Simulation summary

Calculations on MgZnHf2O6 (R3) with DFT-PBEsol yield a hole conductivity effective mass (directional harmonic mean) of 1.585 m_e and a ZnHfO3–MgHfO3 mixing energy (R3c endmembers as reference) of 1.102 meV per atom.